Computed values

Task: estimate the r2SCAN+rVV10 result for the reaction O-H* + O-ZnCl* → (O)2Zn* + HCl (later ligand exchange; following O-H* + ZnCl2 → O-ZnCl* + HCl; the grafted Zn is bonded to one O and one OH of the surface) on a-SiO2 surface, OH coverage 4.1 nm⁻² (1.45 nm² supercell) (remark: may be largely strain; one patch of a glass that a learned potential made).
Answer: length of the newly formed Zn-O bond in the product 1.86 angstrom